Calculated properties

[DFT-r2SCAN] KSbO(OH)4 [P4/m]: net magnetization = 0.0 Bohr magnetons per atom